r²SCAN+U predicts that AgNiF3 [No. 65] has a cell volume per atom of 12.1 Å3/atom.
rev-vdW-DF2 gives SiHF3 [No. 160] a density of 1.83 g/cc and a signed distance to the hull of all other phases (positive above) of -9 meV atom⁻¹.
DFT (r2SCAN) gives spinel Na2WO4 a density of 5.20 g/cc and a cohesive energy of 5.41 eV/atom.
DFT (r2SCAN) gives RbBi3O4Cl2 [No. 38] a density of 6.81 g/cc, a signed distance to the hull of all other phases (positive above) of 15 meV atom⁻¹ and a cohesive energy of 3.67 eV/atom.